First-principles data

Compound & Symmetry & Theory & Remark & Energy of mixing from GaAlTe3 and GaAlSe3 in the Cc structure [meV/atom] \\
\hline
triclinic Al$_{2}$Ga$_{2}$SeTe$_{5}$ & P1 & PBEsol+D3(BJ) & doubtful: it includes the strain energy of another functional's geometry & 0.682 \\